Simulation summary

| Compound | Space group | System | Theory | Remark | Result | measured |
|---|---|---|---|---|---|---|
| K2O6RuSc | Fm-3m, cubic | - | r2SCAN | - | lattice constant a 7.952 Å | - |
| sillimanite (Al2O5Si) | - | Bi on the Si site, site fraction 1/4 | HSE06 | - | lattice constant a 7.877 Å; lattice constant b 5.873 Å; lattice constant c 7.424 Å; mean distance from the doped site to its 4 nearest neighbours 2.056 Å; change in volume per atom 3.305 % | - |
| hafnium disulfide (HfS2) | R-3m, rhombohedral | - | HSE06+D3 | - | lattice constant a 3.617 Å; lattice constant c 36.50 Å; density 5.845 g/cm³; mean distance to the nearest neighbour 2.532 Å; mean spacing of the layers 6.083 Å | HfS2 (hexagonal, P-3m1): density 6.03 g/cm³ (theoretical density) |
| GaRhTiV | F-43m, cubic | Cu on the Rh site, site fraction 1/8 | r2SCAN | - | lattice constant a 6.135 Å; mean distance from the doped site to its 8 nearest neighbours 2.633 Å; change in volume per atom 0.159 % | - |
| N5Nb4V | P-6m2, hexagonal | H on the N site (site 2 of 3), site fraction 1/20 | r2SCAN | - | lattice constant a 2.910 Å; lattice constant c 14.23 Å; mean distance from the doped site to its 6 nearest neighbours 2.247 Å; change in volume per atom 0.092 % | - |
| NiPdSrZn | R3m, rhombohedral | - | r2SCAN | - | lattice constant a 4.288 Å; lattice constant c 15.60 Å; density 6.381 g/cm³; mean distance to the nearest neighbour 2.602 Å; shortest distance between two atoms 2.486 Å | - |
| V4MnAl | P4/mmm | Nb substituting for V (next to 4 Al, 1 Mn and 9 V), 1 in 16 | r2SCAN | - | lattice constant a 2.987 Å; lattice constant c 8.906 Å; mean distance from the doped site to its 14 nearest neighbours 2.818 Å; change in volume per atom 1.681 % | - |
| AgCu2SbTe4 | I-42m | I substituting for Te, 1 in 20 | r2SCAN | - | lattice constant a 6.201 Å; lattice constant c 12.37 Å; mean distance from the doped site to its 4 nearest neighbours 2.896 Å; change in volume per atom 0.581 % | - |
| MnNi4Pd | F-43m, cubic | - | PBEsol | - | lattice constant a 6.549 Å | - |
| lithium hexatitanate (Li2Ti6O13) | C2/m, monoclinic | N on the O site (site 2 of 7), with 3.85% nitrogen | r2SCAN | - | lattice constant a 15.36 Å; lattice constant b 3.777 Å; lattice constant c 9.184 Å; mean distance from the doped site to its 4 nearest neighbours 2.120 Å; change in volume per atom 0.662 % | - |
| Al6Co2Cu3Ni | P1, triclinic | - | PBEsol | - | lattice constant a 5.003 Å; lattice constant b 5.003 Å; lattice constant c 6.486 Å | - |
| cadmium silicon phosphide (CdSiP2) | I-42d, tetragonal | Pd on the Cd site, site fraction 1/10 | HSE06 | - | lattice constant a 5.698 Å; lattice constant c 10.31 Å; mean distance from the doped site to its 4 nearest neighbours 2.386 Å; change in volume per atom -1.545 % | - |
| KO3Tc | P21/m, monoclinic | - | PBEsol | - | lattice constant a 5.961 Å; lattice constant b 5.396 Å; lattice constant c 7.036 Å; density 2.933 g/cm³; mean distance to the nearest neighbour 1.984 Å; β of the conventional cell 112.2 ° | - |
| AuMg2Rh | P4/mmm, tetragonal | - | r2SCAN | - | lattice constant a 3.239 Å; lattice constant c 6.069 Å; density 9.088 g/cm³; mean distance to the nearest neighbour 2.722 Å; shortest distance between two atoms 2.695 Å | - |
| tetragonal molybdenum digermanide | - | Be on the Ge site, site fraction 1/18 | r2SCAN | - | lattice constant a 3.298 Å; lattice constant c 8.196 Å; mean distance from the doped site to its 10 nearest neighbours 2.669 Å; change in volume per atom -1.233 % | - |
| AlFe3Ni4 | C2/m, monoclinic | - | r2SCAN | - | lattice constant a 5.139 Å; lattice constant b 5.141 Å; lattice constant c 7.361 Å | - |
| V2Pt3 | I4/mmm | - | r2SCAN | - | lattice constant a 2.708 Å; lattice constant c 19.44 Å | - |
| AuCrPd2 | P4/mmm, tetragonal | W on the Cr site, site fraction 1/8 | r2SCAN | - | lattice constant a 4.002 Å; lattice constant c 3.858 Å; mean distance from the doped site to its 12 nearest neighbours 2.757 Å; change in volume per atom 0.091 % | - |
| Mo4Si3V | - | (101) film, ~11 Å thick, indexed on the ordered crystal's axes | PBEsol | - | lattice constant a 9.572 Å; lattice constant b 10.70 Å; mean distance to the nearest neighbour 2.498 Å; height between the outermost atoms 9.477 Å | - |
| Ga4NAs3 | Amm2 | - | r2SCAN | - | lattice constant a 3.814 Å; lattice constant b 7.642 Å; lattice constant c 10.77 Å | - |
| Pd5ScSi | P4/mmm, tetragonal | Pb on the Si site, site fraction 1/4 | r2SCAN | - | lattice constant a 3.993 Å; lattice constant c 7.042 Å; mean distance from the doped site to its 8 nearest neighbours 2.619 Å; change in volume per atom 3.760 % | - |
| Ga2OY4 | I4/mmm, tetragonal | - | r2SCAN | - | lattice constant a 4.533 Å; lattice constant c 15.72 Å; density 5.255 g/cm³; mean distance to the nearest neighbour 2.608 Å; shortest distance between two atoms 2.266 Å | - |
| BaGa9Ir2 | P6/mmm, hexagonal | - | r2SCAN | - | lattice constant a 8.131 Å; lattice constant c 4.027 Å | - |
| Cr3Si-type triniobium aluminide | - | Cd on the Al site, with 25% cadmium | r2SCAN | - | lattice constant a 5.212 Å; mean distance from the doped site to its 12 nearest neighbours 2.988 Å; change in volume per atom 1.598 % | - |
| CGe3Si4 | Pmm2, orthorhombic | - | r2SCAN | - | lattice constant a 3.694 Å; lattice constant b 7.454 Å; lattice constant c 5.236 Å; density 3.942 g/cm³; mean distance to the nearest neighbour 2.157 Å; mean distance from Ge to its 4 nearest neighbours 2.369 Å | - |
| Ta2NbW5 | P-4m2 | - | r2SCAN | - | lattice constant a 4.536 Å; lattice constant c 6.423 Å | - |
| Cl6RbScTl2 | R3, rhombohedral | - | r2SCAN | - | lattice constant a 7.793 Å; lattice constant c 18.40 Å | - |
| Al2CoHf | Cmcm, orthorhombic | - | r2SCAN | - | lattice constant a 3.965 Å; lattice constant b 9.322 Å; lattice constant c 6.602 Å; density 7.931 g/cm³; mean distance to the nearest neighbour 2.450 Å; shortest distance between two atoms 2.405 Å | - |
| Cs4O4Ru | I4/m, tetragonal | - | r2SCAN | not the ground state | lattice constant a 8.631 Å; lattice constant c 5.945 Å | - |
| Ir7Ti | Fm-3m, cubic | Rh on the Ir site (next to 10 Ir and 2 Ti), site fraction 1/28 | r2SCAN | - | lattice constant a 7.691 Å; mean distance from the doped site to its 12 nearest neighbours 2.720 Å; change in volume per atom -0.113 % | - |
| Al3Fe5 | Im-3m, cubic | - | PBEsol | - | lattice constant a 5.631 Å | - |
| Al2In5Sb7 | Cm, monoclinic | Sn on the In site (site 1 of 5), site fraction 1/15 | r2SCAN | - | lattice constant a 7.919 Å; lattice constant b 4.579 Å; lattice constant c 26.19 Å; mean distance from the doped site to its 4 nearest neighbours 2.863 Å; change in volume per atom 0.873 % | - |